Calculated properties

Crystal & Space group & Case & Theory & Result \\
\hline
PdPtGe4 & R-3m & - & BEEF-vdW & density of states within about 0.4 eV of the Fermi level 0.414 states/eV per atom \\
NbZrHf2N4 & P4/mmm & neutral antisite niobium on the hafnium sublattice, supercell of 32 atoms & optPBE-vdW & density of states within about 0.4 eV of the Fermi level 0.383 states/eV per atom \\
Ag5Pt7 & Pmm2 & - & HISS & density of states within about 0.4 eV of the Fermi level 0.452 states/eV per atom \\
AlW2Ti2C3 & P6_3mc & boron substitutional on carbon (site 1 of 3), doped with 4.17% boron & PBEsol & density of states within about 0.4 eV of the Fermi level 0.269 states/eV per atom \\
ZrCuAl & P-6m2 & - & r2SCAN+SOC & density of states within about 0.4 eV of the Fermi level 0.550 states/eV per atom \\
ordered Mg2.5Zn0.5Ga & P6_3/mmc & gold substitutional on magnesium (4-fold site), substitution level 1/30 & PBEsol & density of states within about 0.4 eV of the Fermi level 0.291 states/eV per atom \\
Mo3Ta4 & R-3m & titanium substitutional on tantalum (site 1 of 2), substitution level 1/16 & PBEsol & density of states within about 0.4 eV of the Fermi level 0.823 states/eV per atom \\
CoRhSb4 & Pc & - & PBEsol & density of states within about 0.4 eV of the Fermi level 0.243 states/eV per atom; energy of mixing from RhSb2 and CoSb2 in the P21/c structure 11.34 meV/atom \\